First-principles data

* the reaction Ni(dmap)2* → Ni(dmap)* + dmap* on Al/Ni-terminated NiAl(110), dmap: 1-dimethylamino-2-propoxide: rev-vdW-DF2 (remark: the barrier may be far too high, as the path may not begin at the reactant's lowest pose; DFT didn't follow the whole path) breaking Ni-O bond distance at the TS 1.93 angstrom, TS imaginary mode frequency with a frozen slab (absolute value) 79 cm^-1, q_Bader(ads) at the TS -0.42 e, E_ZPE(TS) − E_ZPE(IS) -0.02 eV